DFT results

Q: What does DFT-r2SCAN give for Ir2CaSi2 (P4/nmm)?
A: The bulk modulus B_0 is 165 GPa.

Task: estimate the r²SCAN+rVV10 result for Tm(HCO2)3 (R3m) (remark: 4f moments left out).
Answer: total magnetic moment per atom 0.0 μB per atom

Q: What does DFT-r2SCAN give for AuPdLi2 (Fm-3m)?
A: The theoretical energy band gap is 0.0 eV.

Q: What does DFT-r2SCAN give for TcAlGe (C2/c)?
A: The volume per atom is 14 Å^3/atom.

Task: estimate the DFT-HSE06 result for MgAl6TcSi16O48 (P1).
Answer: theoretical energy band gap 3.0 eV

Q: What does DFT-r2SCAN give for Li12SiH16 (I-43m)?
A: The volume per atom is 9 Å^3/atom.

Task: estimate the DFT-r2SCAN result for GaPt (P6_3/mmc).
Answer: bulk modulus B_0 166 GPa

Task: estimate the DFT-r2SCAN result for Mn7Ge2Si (I4/mmm).
Answer: total magnetic moment per atom 0.0 μB per atom